| Formula | Symmetry | System | experiment | Theory | Remark | Result |
|---|---|---|---|---|---|---|
| CoCuAl | F-43m | - | - | DFT-PBEsol | - | elastic stiffness c12 129.9 GPa; elastic stiffness c44 12.79 GPa; Voigt-Reuss-Hill Poisson ratio ν<sub>VRH</sub> 0.462; v<sub>L</sub> (polycrystal) 4.970 km/s; polycrystalline shear wave velocity 1.326 km/s; Debye temperature from elastic constants 188.4 K |
| α-PbO2-type GeO<sub>2</sub> | Pbcn | (001) slab, 4.8 Å slab | bulk GeO2 (rutile, P42/mnm): band gap = 4.68 eV | HSE06@PBE | - | theoretical bandgap energy 5.30 eV |
| sulvanite-type Cu<sub>3</sub>TaSe<sub>4</sub> | - | neutral Ta monovacancy (VTa), 32-atom supercell, referenced to the pure elements | - | TPSS | doubtful: it includes the strain energy of another functional's geometry | E<sub>form</sub> 5.01 eV |
| TiSi<sub>2</sub>O<sub>6</sub> | C2 | N atom occupying an O lattice site (NO) (site 3 of 3), 1 out of 24 | - | DFT-HSE06 | doubtful | theoretical maximum bandgap in the neighbourhood of the Fermi energy 2.481 eV |
| Al<sub>2</sub>CO | P-6m2 | (11-20) slab, 8.7 Å slab | - | DFT-PBE | - | surface formation energy 1.19 J m-2 |
| MgSnN<sub>2</sub> | R3m | neutral Mg-on-Sn antisite defect (MgSn), 28-site supercell | - | MS2 | - | total magnetic moment per cell 2 μ_B; maximum local spin moment 0.779 μ_B |
| rock-salt YN | - | (001) slab, 9.7 Å slab | - | DFT-PBEsol | - | ionization potential (IP) 3.23 eV |
| ordered Sn<sub>0.5</sub>Si<sub>0.5</sub>O<sub>2</sub> | Cmmm | neutral O monovacancy (VO) (4-fold site), 24-atom supercell, referenced to the pure elements | - | DFT (LDA) | doubtful: it includes the strain energy of another functional's geometry | E<sub>form</sub> 4.24 eV |
| Ta<sub>2</sub>NbN<sub>3</sub> | P-62c | - | - | DFT-PBEsol | - | DOS near E<sub>F</sub> (about ±0.4 eV) 0.113 states/eV per atom; modulus of rigidity (Hill average) 190.5 GPa; aggregate Young's modulus Y (VRH) 476.8 GPa; elastic stiffness c11 545.5 GPa; elastic stiffness c12 221.5 GPa; elastic stiffness c13 164.4 GPa |
| ordered In<sub>0.5</sub>Ga<sub>0.5</sub>Te | R-3m | (11-20) slab, 4.2 Å slab | - | DFT (LDA) | - | theoretical bandgap energy 0.38 eV |
| PbSnSSe | R3m | - | - | DFT-PBEsol | - | elastic stiffness c44 50.76 GPa; Voigt-Reuss-Hill Poisson ratio ν<sub>VRH</sub> 0.263; v<sub>L</sub> (polycrystal) 3.787 km/s; polycrystalline shear wave velocity 2.147 km/s; Debye temperature from elastic constants 239.9 K |
| SnS<sub>2</sub> | I-42d | (110) slab, 8.1 Å slab | SnS2 (P-3m1): ionisation energy = 6.44 eV (single crystal, 300 K, slight surface contamination, possible band bending, XPS) | HSE06@PBE | - | ionization potential (IP) 7.27 eV |
| Hf2PtCu | P4/mmm | (110) surface, 9.4 Å film | - | RPBE | - | vacuum work function 3.87 eV |
| ordered Mg<sub>0.25</sub>Zn<sub>0.75</sub>Sn<sub>0.5</sub>Si<sub>0.5</sub>O<sub>3</sub> | R3 | - | - | MACE-MPA-0+D3(BJ) (machine-learned potential) | - | bulk modulus B 152 GPa |
| K<sub>2</sub>MgNiF<sub>6</sub> | P4/mmm | - | - | DFT-r2SCAN | - | mass per unit volume 3.606 g/cm³; average nearest-neighbour interatomic distance 2.151 angstrom; mean bond length at the Ni site for 6-fold coordination 2.003 angstrom; mean bond length at the Mg site for 6-fold coordination 1.983 angstrom |
| RuIr | P4/mmm | (110) slab, 7.6 Å slab | - | DFT-PBEsol | - | average nearest-neighbour interatomic distance 2.583 angstrom; distance between the top and bottom atomic planes of the slab 5.541 angstrom; shortest interatomic distance 2.574 angstrom |
| HfSiC<sub>2</sub> | P6<sub>3</sub>mc | - | - | PET-OMat-S (machine-learned potential) | without LO-TO splitting | highest optical phonon frequency at Γ 824 cm⁻¹ |
| AlInO3 | R3c | (11-20) surface, 10.4 Å film | - | DFT (LDA) | doubtful: it includes the strain energy of another functional's geometry | surface formation energy 1.69 J m-2 |
| ordered Sn<sub>0.2</sub>Si<sub>0.8</sub>C | R3m | - | - | DFT-PBE | - | theoretical maximum bandgap in the neighbourhood of the Fermi energy 0.739 eV; theoretical energy gap between occupied and unoccupied states 0.739 eV |
| TiPtSi<sub>2</sub> | Pmn2<sub>1</sub> | - | - | PET-OMat-S (machine-learned potential) | - | volume per atom 15.6 Å3/atom |
| Si<sub>3</sub>C | - | (11-20)-oriented film, about 8 Å thick, with germanium in place of the outermost silicon | - | DFT-PBEsol | - | DOS near E<sub>F</sub> (about ±0.2 eV) 0.270 states/eV per atom |
| ordered Sn<sub>0.5</sub>Ge<sub>1.5</sub>SiN<sub>4</sub> | Pm | neutral Sn-on-Ge antisite defect (SnGe) (site 3 of 3), 28-atom supercell, referenced to the pure elements | - | optB88-vdW | doubtful: it includes the strain energy of another functional's geometry | E<sub>form</sub> 1.36 eV |
| Cs<sub>2</sub>PtBr<sub>6</sub> | - | (110)-oriented film, approximately 8 Å thick | - | DFT-PBEsol | - | theoretical E<sub>g</sub>^dir 1.643 eV |
| L12 NbCo<sub>3</sub> | - | Ta atom occupying a Nb lattice site (TaNb), 1 out of 8 | - | DFT-r2SCAN | doubtful: it includes the strain energy of another functional's geometry | substitutional energy -0.44 eV |